First-principles data

With r²SCAN, we obtain for Y3WO9B (space group P6_3) (at 300 K) a κL along a in a single 100 nm grain of 1.7 W/m·K, a single-grain lattice thermal conductivity κl (b axis, 100 nm grain) of 1.7 W/m·K and a lattice thermal conductivity along the c axis within a single 100 nm grain of 2.6 W/m·K.

With r2SCAN+U, we obtain for hexagonal tungsten bronze FeF3 (at 300 K) a κL along a in a single 100 nm grain of 2.9 W/m·K, a single-grain lattice thermal conductivity κl (b axis, 100 nm grain) of 2.5 W/m·K and a lattice thermal conductivity along the c axis within a single 100 nm grain of 3.8 W/m·K.

With r2SCAN+U, we obtain for CoNiMg14O16 (space group Pmmm) (at 600 K) a κL along a in a single 100 nm grain of 9.3 W/m·K, a single-grain lattice thermal conductivity κl (b axis, 100 nm grain) of 9.3 W/m·K and a lattice thermal conductivity along the c axis within a single 100 nm grain of 8.2 W/m·K.

Calculations on ZnLi2GeS4 (space group Pc) (at 600 K) with r²SCAN yield a κL along a in a single 100 nm grain of 2.7 W/m·K, a single-grain lattice thermal conductivity κl (b axis, 100 nm grain) of 2.2 W/m·K and a lattice thermal conductivity along the c axis within a single 100 nm grain of 2.3 W/m·K.

With r²SCAN, we obtain for FeMg2Na2H8 (space group Pbam) (at 300 K) a κL along a in a single 100 nm grain of 4.2 W/m·K, a single-grain lattice thermal conductivity κl (b axis, 100 nm grain) of 3.1 W/m·K and a lattice thermal conductivity along the c axis within a single 100 nm grain of 4.9 W/m·K.

Calculations on Cu2CaO4 (space group Pmna) (at 300 K) with r²SCAN yield a κL along a in a single 100 nm grain of 9.0 W/m·K, a single-grain lattice thermal conductivity κl (b axis, 100 nm grain) of 2.9 W/m·K and a lattice thermal conductivity along the c axis within a single 100 nm grain of 6.8 W/m·K.

With r2SCAN+U+rVV10, we obtain for MnMgKCl6 (space group C2/c) (at 300 K) a κL along a in a single 100 nm grain of 1.0 W/m·K, a single-grain lattice thermal conductivity κl (b axis, 100 nm grain) of 0.86 W/m·K and a lattice thermal conductivity along the c axis within a single 100 nm grain of 0.48 W/m·K.

With r2SCAN+rVV10, we obtain for Sr2MgP2 (space group Cmc21) (at 300 K) a κL along a in a single 100 nm grain of 3.2 W/m·K, a single-grain lattice thermal conductivity κl (b axis, 100 nm grain) of 1.5 W/m·K and a lattice thermal conductivity along the c axis within a single 100 nm grain of 2.2 W/m·K.

With r2SCAN+U, we obtain for Sr2MnO4 (space group I4/mmm) (at 600 K) a κL along a in a single 100 nm grain of 4.5 W/m·K, a single-grain lattice thermal conductivity κl (b axis, 100 nm grain) of 4.5 W/m·K and a lattice thermal conductivity along the c axis within a single 100 nm grain of 2.6 W/m·K.

Calculations on FeBi12O20 (space group I222) (at 300 K) with r2SCAN+U yield a κL along a in a single 100 nm grain of 0.79 W/m·K, a single-grain lattice thermal conductivity κl (b axis, 100 nm grain) of 0.83 W/m·K and a lattice thermal conductivity along the c axis within a single 100 nm grain of 0.87 W/m·K.

With r²SCAN, we obtain for La2BiInO7 (space group Imma) (at 300 K) a κL along a in a single 100 nm grain of 2.9 W/m·K, a single-grain lattice thermal conductivity κl (b axis, 100 nm grain) of 3.1 W/m·K and a lattice thermal conductivity along the c axis within a single 100 nm grain of 2.7 W/m·K.

With r2SCAN+U, we obtain for Sr2NiSe3O9 (space group P-1) (at 300 K) a κL along a in a single 100 nm grain of 1.0 W/m·K, a single-grain lattice thermal conductivity κl (b axis, 100 nm grain) of 0.97 W/m·K and a lattice thermal conductivity along the c axis within a single 100 nm grain of 1.2 W/m·K.

Calculations on AgMg3C4O12 (space group C2) (at 300 K) with r²SCAN yield a κL along a in a single 100 nm grain of 3.0 W/m·K, a single-grain lattice thermal conductivity κl (b axis, 100 nm grain) of 2.5 W/m·K and a lattice thermal conductivity along the c axis within a single 100 nm grain of 3.4 W/m·K.

Calculations on Ba4Y2Cu6O13 (space group Pmmm) (at 300 K) with r²SCAN (remark: metallic, and in good metals electrons carry most of the heat; the lattice part leaves out scattering by electrons, so may be too high) yield a κL along a in a single 100 nm grain of 3.4 W/m·K, a single-grain lattice thermal conductivity κl (b axis, 100 nm grain) of 2.6 W/m·K and a lattice thermal conductivity along the c axis within a single 100 nm grain of 0.89 W/m·K.

With r²SCAN, we obtain for EuLa2S4 (space group I-42d) (at 600 K) a κL along a in a single 100 nm grain of 0.90 W/m·K, a single-grain lattice thermal conductivity κl (b axis, 100 nm grain) of 0.90 W/m·K and a lattice thermal conductivity along the c axis within a single 100 nm grain of 0.95 W/m·K.

With r²SCAN, we obtain for SnHfO4 (space group Cmmm) (at 600 K) a κL along a in a single 100 nm grain of 7.9 W/m·K, a single-grain lattice thermal conductivity κl (b axis, 100 nm grain) of 7.7 W/m·K and a lattice thermal conductivity along the c axis within a single 100 nm grain of 14 W/m·K.

Calculations on Li2Rb2GeO4 (space group P-1) (at 300 K) with r²SCAN yield a κL along a in a single 100 nm grain of 1.2 W/m·K, a single-grain lattice thermal conductivity κl (b axis, 100 nm grain) of 1.1 W/m·K and a lattice thermal conductivity along the c axis within a single 100 nm grain of 0.96 W/m·K.

With r²SCAN, we obtain for IrLiK3O4 (space group C2/c) (at 300 K) a κL along a in a single 100 nm grain of 1.8 W/m·K, a single-grain lattice thermal conductivity κl (b axis, 100 nm grain) of 0.90 W/m·K and a lattice thermal conductivity along the c axis within a single 100 nm grain of 1.3 W/m·K.

With r2SCAN+U, we obtain for BiCoO(PO4) (space group P21/c) (at 600 K) a κL along a in a single 100 nm grain of 1.2 W/m·K, a single-grain lattice thermal conductivity κl (b axis, 100 nm grain) of 1.2 W/m·K and a lattice thermal conductivity along the c axis within a single 100 nm grain of 1.3 W/m·K.

Calculations on Cr4FeMgO8 (space group Cm) (at 600 K) with r2SCAN+U yield a κL along a in a single 100 nm grain of 5.4 W/m·K, a single-grain lattice thermal conductivity κl (b axis, 100 nm grain) of 5.6 W/m·K and a lattice thermal conductivity along the c axis within a single 100 nm grain of 5.5 W/m·K.

With r2SCAN+U, we obtain for RhFeMgO4 (space group P4_122) (at 600 K) a κL along a in a single 100 nm grain of 7.3 W/m·K, a single-grain lattice thermal conductivity κl (b axis, 100 nm grain) of 7.3 W/m·K and a lattice thermal conductivity along the c axis within a single 100 nm grain of 8.2 W/m·K.

Calculations on double perovskite OsScCa2O6 (at 600 K) with r²SCAN yield a κL along a in a single 100 nm grain of 2.7 W/m·K, a single-grain lattice thermal conductivity κl (b axis, 100 nm grain) of 2.8 W/m·K and a lattice thermal conductivity along the c axis within a single 100 nm grain of 2.8 W/m·K.

With r²SCAN, we obtain for YAu2(SO4)4 (space group C2/m) (at 300 K) a κL along a in a single 100 nm grain of 1.4 W/m·K, a single-grain lattice thermal conductivity κl (b axis, 100 nm grain) of 2.5 W/m·K and a lattice thermal conductivity along the c axis within a single 100 nm grain of 1.2 W/m·K.

With r²SCAN, we obtain for BaLaCuO2(BO3) (space group P4bm) (at 300 K) a κL along a in a single 100 nm grain of 2.4 W/m·K, a single-grain lattice thermal conductivity κl (b axis, 100 nm grain) of 2.4 W/m·K and a lattice thermal conductivity along the c axis within a single 100 nm grain of 1.1 W/m·K.